First-principles data

TiRuCl6 (P31m)
functional: hybrid DFT (HSE06)
theoretical direct gap E$_{g}$^dir: 2.31 eV
theoretical E$_{g}$ (with SOC): 2.23 eV

triclinic Ir$_{2}$Cu$_{2}$Ca$_{5}$O$_{12}$ (P1)
functional: r2SCAN shifted to the HSE06 gap
theoretical excess of the optical onset over the energy gap: 0.11 eV
lowest photon energy with direct absorption coefficient α$_{dir}$ ≥ 10 μm⁻¹: 2.14 eV
direct optical absorption coefficient α at λ = 589 nm: 7.6 per μm
ideal PCE at 0.5 μm absorber thickness (direct transitions only): 26.1 %

TlPtUSe3 (Cmcm)
functional: r2SCAN+rVV10
volume: 25.1 Å³/atom

tetragonal Bi$_{2}$Ni$_{4}$ZrHf$_{2}$Sb$_{2}$ (I-42m)
functional: DFT (r2SCAN)
mean Bader atomic volume of hafnium: 15.0 Å^3
mean Bader atomic volume of zirconium: 14.8 Å^3
mean Bader atomic volume of nickel: 16.6 Å^3
mean Bader atomic volume of bismuth: 28.0 Å^3
mean Bader atomic volume of antimony: 29.2 Å^3